{"formula": "MoBr₄(a) → MoBr₃(a) + Br(a) on the Mo(321) facet", "xc": "harmonic transition-state theory on optB88-vdW//rev-vdW-DF2", "remark": "the same calculation in rev-vdW-DF2 missed its lab check on barriers; it probably has a faster way to split; further bonds break past the saddle", "log10 of the rate constant of the forward reaction in s⁻¹ at 200 °C": 11.9, "log10 of the rate constant of the forward reaction in s⁻¹ at 300 °C": 12.0, "log10 of the rate constant of the forward reaction in s⁻¹ at 400 °C": 12.1, "300 °C reverse rate constant per site at unit coverages, log10(k/s⁻¹)": 9.0, "log10 of the probability of reaction per surface impingement from the gas at 300 °C": 0.0}
{"formula": "Rh(CH₂CHCH₂)₂(a) → Rh(CH₂CHCH₂)(CH₂CHCH)(a) + H(a) on the Rh(111) facet", "xc": "harmonic transition-state theory on rev-vdW-DF2", "remark": "this method missed its lab check on barriers", "log10 of the rate constant of the forward reaction in s⁻¹ at 200 °C": 9.9, "log10 of the rate constant of the forward reaction in s⁻¹ at 300 °C": 10.4, "log10 of the rate constant of the forward reaction in s⁻¹ at 400 °C": 10.7, "300 °C reverse rate constant per site at unit coverages, log10(k/s⁻¹)": 5.6}
{"formula": "SiClI₃* decomposition to SiI₃* + Cl* on the Si termination of C49-TiSi₂(021) in the a < c < b cell setting", "xc": "harmonic transition-state theory on optB88-vdW//rev-vdW-DF2", "remark": "the same calculation in rev-vdW-DF2 missed its lab check on barriers; the path may rise further; only an estimate, as no saddle converged; further bonds break past the saddle", "log10 of the rate constant of the forward reaction in s⁻¹ at 200 °C": 10.1, "log10 of the rate constant of the forward reaction in s⁻¹ at 300 °C": 10.5, "log10 of the rate constant of the forward reaction in s⁻¹ at 400 °C": 10.7, "log10 of the probability of reaction per surface impingement from the gas at 300 °C": -1.0}
{"formula": "the reaction CHNH* → CH* + NH* on Al/Sc-terminated Al3Sc(111)", "xc": "harmonic transition-state theory on r2SCAN+rVV10//rev-vdW-DF2", "remark": "the same calculation in rev-vdW-DF2 missed its lab check on barriers", "log10 of the rate constant of the forward reaction in s⁻¹ at 200 °C": 6.1, "log10 of the rate constant of the forward reaction in s⁻¹ at 300 °C": 7.3, "log10 of the rate constant of the forward reaction in s⁻¹ at 400 °C": 8.2, "300 °C reverse rate constant per site at unit coverages, log10(k/s⁻¹)": -2.0}
{"formula": "Ni(cyclo[CCHCHCHCH])(CH₂CHCH₂)* → Ni(CH₂CHCH₂)* + cyclo[CCHCHCHCH]* on the Al/Ni-terminated NiAl(110) surface", "xc": "harmonic transition-state theory on RPBE//rev-vdW-DF2", "log10 of the rate constant of the forward reaction in s⁻¹ at 200 °C": 7.3, "log10 of the rate constant of the forward reaction in s⁻¹ at 300 °C": 8.4, "log10 of the rate constant of the forward reaction in s⁻¹ at 400 °C": 9.2, "300 °C reverse rate constant per site at unit coverages, log10(k/s⁻¹)": 9.3}
{"formula": "the reaction cyclo[CH2CH2CH2CHCHCH]* → chd* + H* on Si-terminated TiSi(210) (axes b < c < a)", "case": "chd: 1,3-cyclohexadiene", "xc": "harmonic transition-state theory on RPBE//rev-vdW-DF2", "log10 of the rate constant of the forward reaction in s⁻¹ at 200 °C": 3.4, "log10 of the rate constant of the forward reaction in s⁻¹ at 300 °C": 5.0, "log10 of the rate constant of the forward reaction in s⁻¹ at 400 °C": 6.1, "300 °C reverse rate constant per site at unit coverages, log10(k/s⁻¹)": 8.3}
{"formula": "dissociation of adsorbed CH₂NC(CH₃)NCH₂ into adsorbed CH₂NC(CH₃)NCH and an adsorbed H atom on Ni-terminated δ-Ni₂Si(100) (axes b < a < c)", "xc": "harmonic transition-state theory on rev-vdW-DF2", "remark": "this method missed its lab check on barriers", "log10 of the rate constant of the forward reaction in s⁻¹ at 200 °C": 5.2, "log10 of the rate constant of the forward reaction in s⁻¹ at 300 °C": 6.6, "log10 of the rate constant of the forward reaction in s⁻¹ at 400 °C": 7.6, "300 °C reverse rate constant per site at unit coverages, log10(k/s⁻¹)": 9.2}
{"formula": "elementary step Si(CH₃)₂* + * → SiCH₃* + CH₃* on Ir(111)", "xc": "harmonic transition-state theory on optB88-vdW//rev-vdW-DF2", "remark": "the same calculation in rev-vdW-DF2 missed its lab check on barriers", "log10 of the rate constant of the forward reaction in s⁻¹ at 200 °C": 8.6, "log10 of the rate constant of the forward reaction in s⁻¹ at 300 °C": 9.2, "log10 of the rate constant of the forward reaction in s⁻¹ at 400 °C": 9.6, "300 °C reverse rate constant per site at unit coverages, log10(k/s⁻¹)": 5.8}
{"formula": "COOH(a) → CO₂(a) + H(a) on the Ru(0001) facet", "xc": "harmonic transition-state theory on r2SCAN+rVV10//rev-vdW-DF2", "remark": "the same calculation in rev-vdW-DF2 missed its lab check on barriers", "log10 of the rate constant of the forward reaction in s⁻¹ at 200 °C": 4.5, "log10 of the rate constant of the forward reaction in s⁻¹ at 300 °C": 6.0, "log10 of the rate constant of the forward reaction in s⁻¹ at 400 °C": 7.0, "300 °C reverse rate constant per site at unit coverages, log10(k/s⁻¹)": 2.8}
{"formula": "elementary step cyclo[CH₂CH₂CH₂CH₂CHCH]* → cyclo[CH₂CH₂CH₂CHCHCH]* + H* on the Cu(111) surface", "xc": "harmonic transition-state theory on r2SCAN+rVV10//rev-vdW-DF2", "remark": "the same calculation in rev-vdW-DF2 missed its lab check on barriers", "log10 of the rate constant of the forward reaction in s⁻¹ at 200 °C": 4.1, "log10 of the rate constant of the forward reaction in s⁻¹ at 300 °C": 5.6, "log10 of the rate constant of the forward reaction in s⁻¹ at 400 °C": 6.6, "300 °C reverse rate constant per site at unit coverages, log10(k/s⁻¹)": 8.0, "log10 of the probability of reaction per surface impingement from the gas at 300 °C": -3.5}
{"formula": "bond cleavage in adsorbed CHCCH yielding CHCC* + H* on the Mo/Si termination of tetragonal MoSi₂(110)", "xc": "harmonic transition-state theory on optB88-vdW//rev-vdW-DF2", "remark": "the same calculation in rev-vdW-DF2 missed its lab check on barriers; a much lower path may exist", "log10 of the rate constant of the forward reaction in s⁻¹ at 200 °C": -2.3, "log10 of the rate constant of the forward reaction in s⁻¹ at 300 °C": 0.7, "log10 of the rate constant of the forward reaction in s⁻¹ at 400 °C": 2.8, "300 °C reverse rate constant per site at unit coverages, log10(k/s⁻¹)": 6.1}
{"formula": "reaction Hf(N(CH3)2)2(NH2)* + H* → Hf(N(CH3)2)(NH2)* + HN(CH3)2* on Hf/N-terminated HfN(100)", "xc": "harmonic transition-state theory on RPBE//rev-vdW-DF2", "remark": "the program warned about an electronic state; a lower minimum lies just before the saddle; only an estimate, as no saddle converged", "log10 of the site-normalized forward rate constant in s⁻¹ at unit coverages, 200 °C": 1.9, "log10 of the site-normalized forward rate constant in s⁻¹ at unit coverages, 300 °C": 4.1, "log10 of the site-normalized forward rate constant in s⁻¹ at unit coverages, 400 °C": 5.7}
{"formula": "reaction N2* → 2 N* on Ni/Si-terminated NiSi(010) (axes b < a < c)", "xc": "harmonic transition-state theory on RPBE//rev-vdW-DF2", "remark": "a much lower path may exist", "log10 of the rate constant of the forward reaction in s⁻¹ at 200 °C": -8.3, "log10 of the rate constant of the forward reaction in s⁻¹ at 300 °C": -4.8, "log10 of the rate constant of the forward reaction in s⁻¹ at 400 °C": -2.4, "300 °C reverse rate constant per site at unit coverages, log10(k/s⁻¹)": -14.2, "log10 of the probability of reaction per surface impingement from the gas at 300 °C": -20.7}
{"formula": "reaction AlH(Me-amd)* → AlH* + Me-amd* on Al-terminated θ-CuAl2(001)", "case": "Me-amd: N,N'-dimethylacetamidinate", "xc": "harmonic transition-state theory on optB88-vdW//rev-vdW-DF2", "remark": "the same calculation in rev-vdW-DF2 missed its lab check on barriers", "log10 of the rate constant of the forward reaction in s⁻¹ at 200 °C": 7.7, "log10 of the rate constant of the forward reaction in s⁻¹ at 300 °C": 8.9, "log10 of the rate constant of the forward reaction in s⁻¹ at 400 °C": 9.8, "300 °C reverse rate constant per site at unit coverages, log10(k/s⁻¹)": 8.3}
{"formula": "elementary step WO(OH)Cl₂* + * → WOCl₂* + OH* on W(110)", "xc": "harmonic transition-state theory on rev-vdW-DF2", "remark": "this method missed its lab check on barriers; further bonds break past the saddle", "log10 of the rate constant of the forward reaction in s⁻¹ at 200 °C": 4.9, "log10 of the rate constant of the forward reaction in s⁻¹ at 300 °C": 6.1, "log10 of the rate constant of the forward reaction in s⁻¹ at 400 °C": 7.0, "300 °C reverse rate constant per site at unit coverages, log10(k/s⁻¹)": 5.5}
{"formula": "reaction Ti(CH3CH(CH3)O)3(NH)* + H* → Ti(CH3CH(CH3)O)2(NH)* + CH3CH(CH3)OH* on N/Ti-terminated TiN(100)", "xc": "harmonic transition-state theory on optB88-vdW//rev-vdW-DF2", "remark": "the same calculation in rev-vdW-DF2 missed its lab check on barriers; the saddle is only one stage's, and another may be higher; DFT didn't follow the whole path", "log10 of the site-normalized forward rate constant in s⁻¹ at unit coverages, 200 °C": -3.5, "log10 of the site-normalized forward rate constant in s⁻¹ at unit coverages, 300 °C": -0.6, "log10 of the site-normalized forward rate constant in s⁻¹ at unit coverages, 400 °C": 1.5, "300 °C reverse rate constant per site at unit coverages, log10(k/s⁻¹)": 10.9}
{"formula": "CH₃NH(ads) → CH₃N(ads) + H(ads) on CoAl(110) with mixed Al/Co termination", "xc": "harmonic transition-state theory on RPBE//rev-vdW-DF2", "log10 of the rate constant of the forward reaction in s⁻¹ at 200 °C": 8.9, "log10 of the rate constant of the forward reaction in s⁻¹ at 300 °C": 9.6, "log10 of the rate constant of the forward reaction in s⁻¹ at 400 °C": 10.2, "300 °C reverse rate constant per site at unit coverages, log10(k/s⁻¹)": 2.4}
{"formula": "CH₂NH₂_ad → CH₂_ad + NH₂_ad on ZrSi₂(021) (Si-term., c < a < b)", "xc": "harmonic transition-state theory on RPBE//rev-vdW-DF2", "log10 of the rate constant of the forward reaction in s⁻¹ at 200 °C": -3.7, "log10 of the rate constant of the forward reaction in s⁻¹ at 300 °C": -0.7, "log10 of the rate constant of the forward reaction in s⁻¹ at 400 °C": 1.4, "300 °C reverse rate constant per site at unit coverages, log10(k/s⁻¹)": -8.7}